DFT results

CuHgGe₂P₃As [P1] by PET-OMat-S (machine-learned potential) → lowest q = 0 optical phonon frequency ν_opt (minus sign if imaginary) 54.02 cm^-1